r²SCAN+rVV10 run on hexagonal MoSi₂P₂Te₂ [P-6m2, No. 187] finished: net spin moment = 0.00 μB per atom
r²SCAN+rVV10 run on trigonal LiTlHPO₃ [P31c, No. 159] finished: net spin moment = 0.00 μB per atom